First-principles data

With LAK ΔSCF on r2SCAN geometries, we obtain for a Ga atom (neighbours O at 1.85, 1.88, 1.95, 1.98 and 2.15 Å; nearest metal Zn at 3.03 Å) in low-density non-crystalline InGaZnO$_{4}$ (mass density 5.24 g/cm³) (undefected host, quenched structure no. 2) (remark: not checked against measurements; a learned potential made the glass) a ΔBE(Ga 2p) relative to the Ga mean in the defect-free film of -0.15 eV.
With HSE06 ΔSCF on r2SCAN geometries, we obtain for a Ga atom (neighbours O at 1.81, 1.84, 1.93 and 2.14 Å; H at 1.72 Å; nearest metal Ga at 2.78 Å; 1.72 Å from the defect) at an O vacancy holding one H (charge +1; as H on metal; the missing O was bonded to 4 Ga; nearest metals Ga at 1.8 Å, Ga at 2.0 Å, Ga at 2.2 Å, Ga at 2.2 Å and Ga at 3.3 Å) in amorphous oxide of In and Ga in the atomic ratio 1:2 (remark: not checked against measurements; a learned potential made the glass; without the cell's charged background, about 0.2 eV higher per unit of positive charge) a ΔBE(Ga 2p) relative to the Ga mean in the defect-free film of 0.03 eV.
Calculations on a Ga atom (neighbours O at 1.96, 2.02, 2.04, 2.06 and 2.23 Å; H at 1.61 Å; nearest metal Ga at 2.99 Å; 1.61 Å from the defect) at interstitial H (charge -1; as H on metal; nearest metals Ga at 1.6 Å, Ga at 2.6 Å, Ga at 3.1 Å, Ga at 3.2 Å and Ga at 3.3 Å) in amorphous oxide of In and Ga in the atomic ratio 1:5 with LAK ΔSCF on r2SCAN geometries (remark: not checked against measurements; a learned potential made the glass; usually not the lowest form at this charge; without the cell's charged background, about 0.2 eV higher per unit of positive charge) yield a ΔBE(Ga 2p) relative to the Ga mean in the defect-free film of -0.43 eV.
With HSE06 ΔSCF on r2SCAN geometries, we obtain for the Li$_\text{Ga}$ defect in zinc-blende GaAs (charge -2, atom: Ga with 4 As at 2.40 to 2.48 Å, 4.0 Å from the defect) (remark: such values missed their lab check, which had only other elements; one k-point can split like atoms by about 0.3 eV) a Ga 2p XPS chemical shift relative to the defect-free host of -0.56 eV.
Calculations on a Ga atom (with a share of the trapped electrons; neighbours O at 1.86, 1.88 and 1.97 Å; nearest metal Ga at 2.58 Å; 1.53 Å from the defect) at an O vacancy (charge 0; the missing O was bonded to 1 In and 2 Ga; nearest metals Ga at 1.5 Å, Ga at 1.6 Å, In at 2.3 Å, In at 3.5 Å and Ga at 3.6 Å) in amorphous oxide of In and Ga in the atomic ratio 1:1 with LAK ΔSCF on r2SCAN geometries (remark: not checked against measurements; a learned potential made the glass; includes a lasting rearrangement of the glass) yield a ΔBE(Ga 2p) relative to the Ga mean in the defect-free film of -0.25 eV.
Calculations on a Ga atom (with a share of the trapped electrons; neighbours O at 1.83, 1.85 and 1.92 Å; nearest metal Zn at 2.51 Å; 1.6 Å from the defect) at an O vacancy holding one H (charge -1; as H on metal; the missing O was bonded to 2 Ga and 2 Zn; nearest metals Ga at 1.5 Å, Ga at 1.6 Å, Zn at 1.9 Å, Zn at 2.4 Å and Zn at 2.9 Å) in amorphous oxide of Ga and Zn in the atomic ratio 1:1 with LAK ΔSCF on r2SCAN geometries (remark: not checked against measurements; a learned potential made the glass; metals trap two of the electrons, and in HSE06 such forms are almost never as stable as charge +1; without the cell's charged background, about 0.2 eV higher per unit of positive charge) yield a ΔBE(Ga 2p) relative to the Ga mean in the defect-free film of -0.39 eV.
Calculations on a metal with a share of the trapped electrons at an O vacancy (charge 0) in amorphous In-Ga-Zn-O (In:Ga:Zn = 4:1:1) with r2SCAN ΔSCF (remark: not checked against measurements; a learned potential made the glass; some sites aren't minima in HSE06) yield a ΔE$_{B}$(Ga 2p) relative to the Ga average in the defect-free film (mean of 5 sites where the atom is Ga) of -0.24 eV, a lowest Ga 2p chemical shift from the mean gallium binding energy in the defect-free film (5 sites where the atom is gallium) of -0.34 eV, a Ga 2p core-level binding energy shift relative to the Ga average in the defect-free film (maximum over 5 sites where the atom is Ga) of -0.09 eV and an intersite spread in the chemical shift of the Ga 2p photoelectron binding energy (1σ, restricted to the 5 sites where that atom is Ga) of 0.10 eV.
Calculations on a Ga atom (with a share of the trapped electrons; neighbours O at 1.92, 1.94 and 1.97 Å; nearest metal Ga at 2.87 Å; 1.43 Å from the defect) at an O vacancy (charge 0; the missing O was bonded to 4 Ga; nearest metals Ga at 1.4 Å, Ga at 2.0 Å, Ga at 2.1 Å, Ga at 2.2 Å and Ga at 3.4 Å) in amorphous Ga2O3 with LAK ΔSCF on r2SCAN geometries (remark: not checked against measurements; a learned potential made the glass) yield a ΔBE(Ga 2p) relative to the Ga mean in the defect-free film of -0.95 eV.
Calculations on a Ga atom (neighbours O at 1.79, 1.86, 1.86 and 1.90 Å; nearest metal In at 3.11 Å) in amorphous In-Ga-Zn-O (In:Ga:Zn = 1:2:1) (undefected host, quenched structure no. 1) with r2SCAN ΔSCF (remark: not checked against measurements; a learned potential made the glass) yield a ΔBE(Ga 2p) relative to the Ga mean in the defect-free film of 0.00 eV.
With HSE06 ΔSCF on r2SCAN geometries, we obtain for a Ga atom (neighbours O at 1.90, 1.95, 1.98 and 2.03 Å; H at 1.69 Å; nearest metal Zn at 2.82 Å; 1.69 Å from the defect) at an O vacancy holding one H (charge -1; as H on metal; the missing O was bonded to 1 Ga and 3 Zn; nearest metals Ga at 1.6 Å, Zn at 1.6 Å, Ga at 2.0 Å, Ga at 3.2 Å and Ga at 3.3 Å) in amorphous In-Ga-Zn oxide (In:Ga:Zn = 1:3:2) (remark: not checked against measurements; a learned potential made the glass; it may ionize in a larger cell; metals trap two of the electrons, and in HSE06 such forms are almost never as stable as charge +1; without the cell's charged background, about 0.2 eV higher per unit of positive charge) a ΔBE(Ga 2p) relative to the Ga mean in the defect-free film of 0.00 eV.
Calculations on the nearest metal to an H on metal at interstitial H (charge -1) in amorphous In-Ga-Zn-O (In:Ga:Zn = 2:2:1) with HSE06 ΔSCF on r2SCAN geometries (remark: not checked against measurements; a learned potential made the glass; without the cell's charged background, about 0.2 eV higher per unit of positive charge; some sites include a lasting rearrangement of the glass; most sites probably have a lower form) yield a ΔE$_{B}$(Ga 2p) relative to the Ga average in the defect-free film (mean of 10 sites where the atom is Ga) of -0.16 eV, a lowest Ga 2p chemical shift from the mean gallium binding energy in the defect-free film (10 sites where the atom is gallium) of -0.46 eV, a Ga 2p core-level binding energy shift relative to the Ga average in the defect-free film (maximum over 10 sites where the atom is Ga) of 0.33 eV, an average Ga 2p BE shift for the 3 sites with 3 O and 1 H nearest neighbors (vs. the Ga mean in the defect-free film) of -0.07 eV, an average Ga 2p BE shift for the 6 sites with 4 O and 1 H nearest neighbors (vs. the Ga mean in the defect-free film) of -0.17 eV and a ΔE$_{B}$(Zn 2p) relative to the Zn average in the defect-free film (mean of 7 sites where the atom is Zn) of -0.02 eV.
Calculations on a Ga atom (bonded to 6 O at 1.91 to 2.23 Å; 3.9 Å into the β-Ga2O3 from the interface) in a stack of amorphous SiO$_{2}$ on (001) β-Ga$_{2}$O$_{3}$ with r2SCAN ΔSCF on HSE06 geometries (remark: atoms' shifts narrowly missed their lab check; one small model of the interface) yield a Ga 2p XPS chemical shift from the mean line in the interior of the β-Ga$_{2}$O$_{3}$ layer of -0.04 eV.
With LAK ΔSCF on r2SCAN geometries, we obtain for a Ga atom (with a share of the trapped electrons; neighbours O at 1.91, 1.98, 2.05 and 2.27 Å; nearest metal Ga at 2.56 Å; 1.57 Å from the defect) at an O vacancy (charge 0; the missing O was bonded to 2 Ga and 1 Zn; nearest metals Ga at 1.6 Å, Ga at 1.6 Å, Zn at 2.9 Å, Zn at 3.4 Å and Zn at 3.4 Å) in amorphous oxide of Ga and Zn in the atomic ratio 1:2 (remark: not checked against measurements; a learned potential made the glass; includes a lasting rearrangement of the glass) a ΔBE(Ga 2p) relative to the Ga mean in the defect-free film of 0.09 eV.
With HSE06 ΔSCF on r2SCAN geometries, we obtain for a Ga atom (with a share of the trapped electrons; neighbours O at 1.88, 1.91 and 2.01 Å; nearest metal Ga at 2.64 Å; 1.57 Å from the defect) at an O vacancy (charge 0; the missing O was bonded to 3 Ga; nearest metals Ga at 1.6 Å, Ga at 1.6 Å, Ga at 2.3 Å, Ga at 3.3 Å and Ga at 3.7 Å) in amorphous oxide of Ga and Zn in the atomic ratio 5:1 (remark: not checked against measurements; a learned potential made the glass) a ΔBE(Ga 2p) relative to the Ga mean in the defect-free film of -0.47 eV.
With PBEsol ΔSCF on HSE06 geometries, we obtain for a Ga atom (bonded to 4 As at 2.45 Å; 9.2 Å into the GaAs from the interface) in a stack of pseudomorphic In0.5Ga0.5P on GaAs(001) (remark: atoms' shifts narrowly missed their lab check; one small model of the interface; the alloy is an ordered stand-in) a Ga 2p CLS vs. mean BE inside GaAs of 0.00 eV, an initial-state Ga 2p binding-energy shift with respect to the average line position in the GaAs interior of 0.00 eV and a final-state (relaxation) component of the Ga 2p chemical shift referenced to the mean peak position inside the GaAs of 0.00 eV.
With r2SCAN ΔSCF, we obtain for a Ga atom (with a share of the trapped electrons; neighbours O at 1.90, 1.91 and 1.98 Å; nearest metal Ga at 2.67 Å; 1.31 Å from the defect) at an O vacancy (charge 0; the missing O was bonded to 1 In and 2 Ga; nearest metals Ga at 1.3 Å, Ga at 1.7 Å, In at 2.5 Å, Ga at 3.1 Å and Ga at 3.4 Å) in amorphous In-Ga-Zn oxide (In:Ga:Zn = 1:4:1) (remark: not checked against measurements; a learned potential made the glass) a ΔBE(Ga 2p) relative to the Ga mean in the defect-free film of -0.06 eV.
With r2SCAN ΔSCF on HSE06 geometries, we obtain for a Ga atom (bonded to 3 N at 2.02 to 2.06 Å and 1 Si at 2.62 Å; 1.6 Å from the defect's centre; 0.3 Å into the GaN from the interface at the Ga face (0001) of GaN) at an O vacancy (charge 0; 1.2 Å into the amorphous SiO2 from the interface at the Ga face (0001) of GaN) in a stack of SiO$_{2}$/GaN stack with interfaces on the polar GaN faces (remark: atoms' shifts narrowly missed their lab check; one small model of the interface) a XPS binding-energy shift of Ga 2p from the same atom's defect-free value of -0.18 eV.
With HSE06 ΔSCF on r2SCAN geometries, we obtain for a Ga atom (neighbours O at 1.81, 1.84, 1.85 and 1.92 Å; nearest metal In at 3.09 Å; 2.06 Å from the defect) at an O vacancy (charge +2; the missing O was bonded to 1 In and 2 Ga; nearest metals Ga at 2.1 Å, In at 2.3 Å, Ga at 2.8 Å, In at 3.4 Å and Ga at 3.4 Å) in amorphous oxide of In and Ga in the atomic ratio 3:1 (remark: not checked against measurements; a learned potential made the glass; includes a lasting rearrangement of the glass; without the cell's charged background, about 0.2 eV higher per unit of positive charge) a ΔBE(Ga 2p) relative to the Ga mean in the defect-free film of 0.46 eV.
Calculations on S$_\text{N}$-H$_\text{i}$ in wurtzite GaN [#186] (charge 0, atom: Ga with 1 H at 1.61 Å, 3 N at 1.95 to 1.96 Å and 1 S at 2.35 Å, 1.6 Å from the defect) with PBEsol ΔSCF on r2SCAN geometries (remark: such values missed their lab check, which had only other elements) yield a Ga 2p XPS chemical shift relative to the defect-free host of -0.38 eV.
Calculations on the H$_\text{i}$ defect in CuAu-I ordered In$_{0.5}$Ga$_{0.5}$As (In and Ga in alternate (001) planes (the real alloy is mostly random), charge +1, atom: Ga with 3 As at 2.41 to 2.43 Å, 2.0 Å from the defect) with PBEsol ΔSCF on r2SCAN geometries (remark: such values missed their lab check, which had only other elements; one k-point can split like atoms by about 0.3 eV) yield a Ga 2p XPS chemical shift relative to the defect-free host of 0.61 eV.
Calculations on a Ga atom (neighbours O at 1.85, 1.94, 2.05 and 2.10 Å; H at 1.59 Å; nearest metal Zn at 3.14 Å; 1.59 Å from the defect) at interstitial H (charge -1; as H on metal; nearest metals Ga at 1.6 Å, Ga at 2.4 Å, Zn at 2.4 Å, Zn at 2.9 Å and In at 3.2 Å) in amorphous In-Ga-Zn-O (In:Ga:Zn = 5:1:6) with LAK ΔSCF on r2SCAN geometries (remark: not checked against measurements; a learned potential made the glass; usually not the lowest form at this charge; without the cell's charged background, about 0.2 eV higher per unit of positive charge) yield a ΔBE(Ga 2p) relative to the Ga mean in the defect-free film of -0.33 eV.
With r2SCAN ΔSCF, we obtain for a Ga atom (with a share of the trapped electrons; neighbours O at 1.84, 1.89 and 1.95 Å; nearest metal Zn at 2.34 Å; 2.46 Å from the defect) at an O vacancy holding one H (charge -1; as H on metal; the missing O was bonded to 2 Ga and 1 Zn; nearest metals Ga at 1.7 Å, Zn at 1.8 Å, Ga at 2.5 Å, Zn at 3.1 Å and Zn at 3.3 Å) in amorphous oxide of Ga and Zn in the atomic ratio 1:5 (remark: not checked against measurements; a learned potential made the glass; metals trap two of the electrons, and in HSE06 such forms are almost never as stable as charge +1; without the cell's charged background, about 0.2 eV higher per unit of positive charge) a ΔBE(Ga 2p) relative to the Ga mean in the defect-free film of -0.43 eV.
Calculations on a Ga atom (bonded to 5 O at 1.82 to 2.03 Å; 4.1 Å from the defect's centre; 2.2 Å into the amorphous InGa3Zn2O8 from the interface) at C on O's site with added H (charge +4; spin moment 1 μB; 1.0 Å into the amorphous InGa3Zn2O8 from the interface) in a stack of amorphous HfO2 on amorphous InGa3Zn2O8 with PBEsol ΔSCF on HSE06 geometries (remark: atoms' shifts narrowly missed their lab check; one small model of the interface; the mean of any spin-split line; includes a wider rearrangement of the stack; atoms move off their sites; a lower structure may be missing) yield a core-level shift (CLS) of Ga 2p from its mean binding energy inside the pristine (defect-free) amorphous InGa$_{3}$Zn$_{2}$O$_{8}$ of -0.06 eV.
Calculations on a Ga atom (neighbours O at 1.93, 1.94, 1.98 and 1.98 Å; H at 1.74 Å; nearest metal In at 3.12 Å; 1.58 Å from the defect) at an O vacancy holding one H (charge +1; as H on metal; the missing O was bonded to 2 In and 1 Ga; nearest metals Ga at 1.6 Å, In at 2.2 Å, In at 2.6 Å, In at 3.2 Å and In at 3.6 Å) in amorphous In-Ga-Zn oxide (In:Ga:Zn = 3:1:1) with LAK ΔSCF on r2SCAN geometries (remark: not checked against measurements; a learned potential made the glass; without the cell's charged background, about 0.2 eV higher per unit of positive charge) yield a ΔBE(Ga 2p) relative to the Ga mean in the defect-free film of 0.46 eV.